* zinc-blende InBi: vdW-DF2 formation energy from the elements 0.0 eV atom⁻¹
* hexagonal Ta₄RuN₅ (space group P-6m2): r²SCAN formation energy from the elements -0.9 eV atom⁻¹
* monoclinic In₃AlSb₄ (space group Cm), ordering with Cm symmetry, 42% of pairs unlike: WC (remark: doubtful: it includes the strain energy of another functional's geometry) formation energy from the elements -0.1 eV atom⁻¹
* Cs2ClBr (space group P4/mmm): PBE formation energy from the elements -1.9 eV atom⁻¹